First-principles data

AuTe2Cl (Cmcm), at 1.5 GPa / DFT (PBE) / maximum first-shell Te–neighbour separation r_max: 2.806 Å / volumetric strain: -4.693 %
Hg2CdTe3 (C2, no. 5), -1.5% uniaxial strain along [100] / DFT (PBE) / maximum first-shell Te–neighbour separation r_max: 2.945 Å / average Poisson strain: 0.850 %
ordered W0.25Mo0.75Te2 (Pmm2, no. 25), -0.8% biaxial strain in the (010) plane / rev-vdW-DF2 / maximum first-shell Te–neighbour separation r_max: 2.732 Å / lattice strain Δd/d0 of the (010) planes: 0.403 %
WSTe (Pm, no. 6), +1% biaxial strain in the (001) plane / rev-vdW-DF2 / maximum first-shell Te–neighbour separation r_max: 2.745 Å / lattice strain Δd/d0 of the (001) planes: -0.512 %
Te3O4 (Pmmm, no. 47), at 2 GPa / PBE+D3(BJ) / maximum first-shell Te–neighbour separation r_max: 2.704 Å / volumetric strain: -4.248 %
RuSTe (Cm, no. 8), -2% biaxial strain in the (001) plane / DFT (PBEsol) / maximum first-shell Te–neighbour separation r_max: 2.855 Å / lattice strain Δd/d0 of the (001) planes: 2.089 %
W2TeMoO12 (Pmmm, no. 47) / DFT (PBEsol) / maximum first-shell Te–neighbour separation r_max: 1.906 Å
Al2MnTe4 (Fmm2, no. 42), -1.6% biaxial strain in the (001) plane / DFT (PBEsol) / maximum first-shell Te–neighbour separation r_max: 2.662 Å
MnOTe (Imm2, no. 44), -1% biaxial strain in the (001) plane / DFT (PBEsol) / maximum first-shell Te–neighbour separation r_max: 2.677 Å / lattice strain Δd/d0 of the (001) planes: 0.873 %
PtVTe4 (P2/m, no. 10), -0.8% uniaxial strain along [100] / PBE+D3(BJ) / maximum first-shell Te–neighbour separation r_max: 2.739 Å / average Poisson strain: 0.236 %
SnGeSb2Te5 (Cm, no. 8), +2% biaxial strain in the (010) plane / DFT (PBEsol) / maximum first-shell Te–neighbour separation r_max: 3.396 Å / lattice strain Δd/d0 of the (010) planes: -0.089 %
Li2Sr2CTe (Pmn21), +0.8% uniaxial strain along [100] / DFT (PBEsol) / maximum first-shell Te–neighbour separation r_max: 3.358 Å / average Poisson strain: -0.284 %
ordered GeS0.5Te0.5 (Pm, no. 6), +0.8% biaxial strain in the (100) plane / DFT (PBE) / maximum first-shell Te–neighbour separation r_max: 3.171 Å / lattice strain Δd/d0 of the (100) planes: -0.417 %
ordered InSe0.125S0.125Te0.75 (Cmm2, no. 35), +3% uniaxial strain along [001] / DFT (PBE) / maximum first-shell Te–neighbour separation r_max: 2.870 Å / average Poisson strain: -0.591 %
Bi3SbSeTe5 (Pm), -1.6% uniaxial strain along [100] / PBE+D3(BJ) / maximum first-shell Te–neighbour separation r_max: 3.294 Å / average Poisson strain: 0.537 %
Sb4Se3Te3 (C2/m), at 6 GPa / PBE+D3(BJ) / maximum first-shell Te–neighbour separation r_max: 3.004 Å / volumetric strain: -10.66 %